Computed values

ZnMgO2 (P4/nmm) was studied in HSE06, where its formation energy from the elements equals -2.1 eV per atom.

the Cr3B2(101) surface (P4/mbm) (6.3 Å thick layer) was studied in r²SCAN (remark: doubtful), where its calculated energy band gap equals 0.0 eV. As measured, bulk Cr3B2 (phase not stated) has a band gap of 0 eV (metallic, no gap).

La on the Ba site in double perovskite TaLuBa2O6 (substituted fraction x = 1/8) was studied in r2SCAN+SOC (remark: doubtful), where its substitution energy E_sub equals 1.1 eV.

Within PET-OMat-S+D3(BJ) (machine-learned potential), PtIBrCl (C2) is found to have a cell volume per atom of 28 A^3/atom.

Within PBEsol, Cu substituting for Ni (next to 4 Fe, 4 Ni and 4 Pt) in Fe3CoPtNi3 (P4mm) (1 in 12) is found to have a lattice parameter along the a axis of 3.547 Å, a lattice parameter c of 7.265 Å, a ⟨d⟩ from the doped site to its 12 NNs of 2.565 Å and a relative change in mean atomic volume of 0.329 %.

Within HSE12, the (001) surface of Y6CoCu5 (Immm) (7.2 Å film) is found to have a calculated energy band gap of 0.0 eV.

Within HSE06, InWO4 (P21/c) is found to have a N(E) within ~0.4 eV of EF of 0.316 states/eV per atom.

Within TASK, the InAuMg(110) surface (F-43m) (11.4 Å thick layer) is found to have a work function of 3.7 eV.

the SnIn2Au3(010) surface (P21/m) (5.8 Å thick layer) was studied in PBEsol, where its average nearest-neighbor distance ⟨dNN⟩ equals 2.728 Å, its height difference between the highest and lowest nuclei in the film equals 3.965 Å and its smallest interatomic separation equals 2.695 Å.

Within PET-OMat-S (machine-learned potential), NbMo4 (I4/m) is found to have a formation energy from the elements of -0.1 eV per atom.

Within r2SCAN+rVV10, GaIn3ScN5 (R3m) is found to have a formation energy from the elements of -0.6 eV per atom.

Within HSE06, a (100) film of Hf5In2 (about 13 Å thick ({211} on the underlying cubic axes), with Zr for the outermost Hf) is found to have a N(E) within ~0.2 eV of EF of 0.806 states/eV per atom.